First-principles data

rhombohedral LaPdAuAg(11$\bar{2}$0) slab in R3m, #160, slab thickness = 4.6 Å / r²SCAN+SOC / density of states within about 0.2 eV of the Fermi energy 0.442 states/eV per atom
FeCoAl2 in Fm-3m, (110) surface, 10.0 Å film / DFT-LDA / density of states within about 0.2 eV of the Fermi energy 1.109 states/eV per atom / spin polarization ratio near the Fermi energy -36.30 % / largest on-site spin moment 1.601 μB